Simulation summary

At the transition-state theory on rev-vdW-DF2//r²SCAN+rVV10 level, the reaction [C5H8O2]H* + RuO4 → [C5H8O2]ORuO2(OH)* at a full inhibitor layer of pivalic acid (bound by tBuCOOH + OH* → C5H9O2* + H2O; 2.8 per nm²) on amorphous SiO2 with 4.1 OH per 100 Å² of surface (1.45 nm² supercell, gas pressure 10 Pa) (remark: not checked against measurements; one patch of a glass that a learned potential made; the slab has a lower form; with estimated vibrations) shows a base-10 logarithm of the per-site net rate in s⁻¹ at 150 °C, assuming no competing reactions of -9.7, a base-10 logarithm of the per-site net rate in s⁻¹ at 250 °C, assuming no competing reactions of -7.7 and a base-10 logarithm of the per-site net rate in s⁻¹ at 350 °C, assuming no competing reactions of -6.4.
According to LDA, orthorhombic (oIII, Pca2_1) Hf0.25Zr0.75O2 with 1.56% of its oxygen sites left vacant without charge compensation (zero stress, single Zr24Hf8O63 SQS, single domain, axis 1 ∥ long axis, axis 3 ∥ P (fluorite reference)) (remark: not checked against measurements) has a second-order elastic constant C44 of 89 GPa, a second-order elastic constant C55 of 96 GPa and a second-order elastic constant C66 of 134 GPa.
According to RPBE//rev-vdW-DF2, the reaction Al(Me-amd)(CH3)* → Al(CH3)* + Me-amd* on Ru(0001) (Me-amd: N,N'-dimethylacetamidinate) has an intrinsic activation energy of the surface step, from the adsorbed reactant of 0.11 eV.
At the LAK on r²SCAN geometries level, a Zn atom (bonded to 4 O; 3.79 Å from the defect) at an O vacancy (charge 0; the missing O was bonded to 2 In and 1 Ga; nearest metals Ga at 1.2 Å, In at 1.8 Å, In at 2.6 Å, Ga at 3.3 Å and Zn at 3.6 Å) in low-density a-InGaZnO4 (ρ = 5.53 g/cm³) (remark: such values missed their lab check; a learned potential made the glass) shows a C_Q(⁶⁷Zn) of 24.4 MHz.
According to dielectric-dependent r²SCAN hybrid on r²SCAN geometries, the Shockley partial of 30° character in Si (silicon) in Fd-3m (Burgers vector 1/6⟨112⟩, line along ⟨110⟩, glide plane (111), core structure: glide set, with its core atoms paired along the line, dipole array with cores 18 Å apart) (remark: not checked against measurements) has an E_core + Eel + ESF per unit length of dislocation of 0.435 eV/Å.
According to HSE06, the Mg_Hf defect in monoclinic hafnia (charge -1, spin 1/2, about C1 symmetry, nucleus: Hf with 7 O at 2.03 to 2.22 Å, 2.16 Å from the atom with the most spin) (remark: this charge is never the stable one) has a net unpaired spin inside the atomic Voronoi polyhedron of -0.012 electrons, an atomic s spin population ρs (PAW sphere) of -0.001 electrons, a p-orbital spin population in the atom's PAW sphere of -0.001 electrons and a d-projected spin magnetization within the atom's PAW sphere of -0.012 electrons.
According to harmonic transition-state theory on optB88-vdW//rev-vdW-DF2, the reaction WO(CH3)F3* → WOF3* + CH3* on W(110) (remark: the same calculation in rev-vdW-DF2 missed its lab check on barriers) has a decadic logarithm of the forward rate coefficient in s⁻¹ at 200 °C of 7.4, a decadic logarithm of the forward rate coefficient in s⁻¹ at 300 °C of 8.4, a decadic logarithm of the forward rate coefficient in s⁻¹ at 400 °C of 9.2 and a log10 kb (s⁻¹ per site, unit coverages) at 300 °C of -1.1.
At the harmonic transition-state theory on r²SCAN+rVV10//rev-vdW-DF2 level, Mo(NH3)Cl4* → MoCl4* + NH3* on the Mo/N-terminated β-Mo2N(001) surface (remark: the same calculation in rev-vdW-DF2 missed its lab check on barriers; may include the slab's own magnetism; the program warned about an electronic state; only an estimate, as no saddle converged) shows a log10 kb (s⁻¹ per site, unit coverages) at 300 °C of 1.6.
According to transition-state theory on rev-vdW-DF2//r²SCAN+rVV10, the reaction N-AlMeCl* + NH3 → N-AlCl(NH2)* + CH4 (co-reactant's ligand exchange; following N-H* + AlMe2Cl → N-AlMeCl* + CH4; the grafted Al is bonded to one N and two NH2 of the surface) on β-Si3N4(0001) with 6.0 NH2 and 6.0 NH per nm² (1.50 nm² cell) (remark: r2SCAN+rVV10 missed its lab check on barriers) has a log10[k(300 °C)/s⁻¹], starting from the adsorbed state of 1.6 and a log10[k(400 °C)/s⁻¹], starting from the adsorbed state of 3.3.
At the ωB97M-V//ωB97X-D3(BJ) level, gaseous AlH(iBu)⁻ (anion of: hydrido(isobutyl)aluminium) shows a spin multiplicity of the ground state of 1.
According to B2GP-PLYP-D3(BJ)//ωB97X-D3(BJ), the gas-phase dissociative electron attachment e⁻ + BMeI → BMe + I⁻ (remark: not checked against measurements) has a thermochemical reaction threshold ΔE(0 K) of -0.38 eV.
According to rev-vdW-DF2, the CH3CH2CH2CH3 adsorbate on Mo(110) (remark: this method missed its lab check) has an adsorption energy (negative values indicate binding) of -0.48 eV and a formation energy (reference species: CH4(g), H2(g)) of 1.47 eV.
According to HSE06, F on O's site next to interstitial H in alpha-Al2O3 in R-3c (charge -1, spin 1/2, about C1 symmetry, nucleus: Al with 1 F at 1.82 Å and 5 O at 1.91 to 2.06 Å, 2.66 Å from the atom with the most spin) (remark: this charge is never the stable one) has a quadrupole coupling constant CQ(²⁷Al) of 3.62 MHz, an EFG asymmetry parameter η of 0.50, a net unpaired spin inside the atomic Voronoi polyhedron of 0.154 electrons, an atomic s spin population ρs (PAW sphere) of 0.044 electrons, a p-orbital spin population in the atom's PAW sphere of 0.035 electrons and a d-projected spin magnetization within the atom's PAW sphere of 0.014 electrons.
At the PBEsol on HSE06 geometries level, Cu on Zr's site in monoclinic ZrO2 in P21/c (charge +2, spin 3/2, about C1 symmetry, nucleus: O with 1 Cu at 1.84 Å and 2 Zr at 2.36 to 2.42 Å, with the most spin) (remark: a lower, rearranged state exists; the ground state is unsure) shows a ¹⁷O Fermi contact term of -9.09 MHz, a ¹⁷O dipolar hyperfine coupling T (A∥ = a_iso + 2T) of -24.5 MHz, a ¹⁷O quadrupolar coupling constant CQ of -4.58 MHz and a net unpaired spin inside the atomic Voronoi polyhedron of 0.595 electrons.
At the r2SCAN level, an O atom (bonded to 2 In and 1 Zn; 3.20 Å from the defect) at an O vacancy holding two H (charge +2; as one H on metal and a hydroxyl; the missing O was bonded to 4 In; nearest metals In at 2.0 Å, In at 2.3 Å, In at 2.4 Å, In at 2.7 Å and In at 3.6 Å) in amorphous In-Ga-Zn-O (In:Ga:Zn = 2:1:1) (remark: such values missed their lab check; a learned potential made the glass) shows a ¹⁷O quadrupolar coupling constant C_Q of 5.11 MHz and an EFG asymmetry parameter η of 0.36.
At the scalar-relativistic r²SCAN level, an isolated pair of neutral Sc and Rb atoms (lowest electronic state found, the interaction energy over the bare nuclei's repulsion) (remark: not checked against measurements) shows a φ(r = 0.25 Å) of 0.187, a φ(r = 0.3 Å) of 0.147, a φ(r = 0.35 Å) of 0.119, a φ(r = 0.4 Å) of 0.0950, a φ(r = 0.45 Å) of 0.0754 and a φ(r = 0.5 Å) of 0.0610.